Calculated properties

formula	case	theory	remark	core-level Zn 2p3/2 binding energy (from the vacuum level of the adsorbate-free surface, calibrated to one measured line) [eV]
hydroxylated wurtzite ZnO(0001), with 5.6 bridging OH per nm²	surface Zn atom (bonded to 4 O; 1.3 Å below the adsorbate-free surface's top heavy atom; one of 2 alike) beside the adsorbed product of the step O-H* + InCp → O-In* + CpH, coverage 0.92 per nm²	HSE06 ΔSCF on r2SCAN+rVV10 geometries	its lab check passed, but had no case like this; the slab has an unscreened polarization field; the slab's own field lowers the top's lines by roughly 0.2 eV against the substrate's; its calibration, in a metal, may not carry over; the product may have lower forms	1024.46